Calculated properties

With r2SCAN+rVV10, we obtain for the (001) surface of MgHf2O5 in Cmcm (5.2 Å film) an electron affinity χ of 1.93 eV.

With DFT-LDA, we obtain for AlZnCa4(110) surface in P4/mmm (5.2 Å film) (remark: doubtful) a density of states N(E) averaged over approximately EF ± 0.2 eV of 0.963 states/eV per atom.

With r²SCAN, we obtain for Sc2N(001) surface in I41/amd (11.8 Å film) a surface energy per unit area of 1.32 J m⁻².

With GGA-PBEsol, we obtain for selenium at the sulfur position (Se_S) (site 2 of 3) in V2S3 (vanadium(III) sulfide) in P-1 (1 in 18) a substitution energy of 0.51 eV.

Calculations on Os6WCr in P-3m1 with MACE-MPA-0 (machine-learned potential) yield a bulk modulus B of 386 GPa.

With MS-PBEl, we obtain for phosphorus at the sulfur position (P_S) (site 1 of 7) in V2Mo2S7Se in P1 (1 in 14) (remark: doubtful: it includes the strain energy of another functional's geometry) a substitution energy of 1.51 eV.

With HSE, we obtain for gamma′-Co3Ta a density of states N(E) averaged over approximately EF ± 0.4 eV of 0.383 states/eV per atom.

Calculations on neutral antisite antimony on the gallium sublattice (Sb_Ga) (5-fold site) in Ga3Pt4Sr2Sb in P-4m2 (30-atom cell, from the pure elements) with r²SCAN yield a formation energy E_f of 0.28 eV.

Calculations on NiVGe(110) surface in Pnma (4.6 Å film) with r2SCAN+rVV10 yield a surface energy per unit area of 2.05 J m⁻².

With HSE, we obtain for ReCsF6(11-20) surface in R-3 (4.0 Å film) an E_vac − E_VBM of 7.15 eV.

With r²SCAN, we obtain for tin at the tantalum position (Sn_Ta) (site 2 of 2) in orthorhombic tantalum(V) nitride (16.7% Sn) a theoretical largest gap near EF of 1.847 eV and a theoretical occupied-unoccupied gap of 0.000 eV.

Calculations on neutral antisite titanium on the ruthenium sublattice (Ti_Ru) in RuTi2 in Cmcm (36-atom cell, Ti-rich) with HSE (remark: doubtful: it includes the strain energy of another functional's geometry) yield a formation energy E_f of 0.59 eV.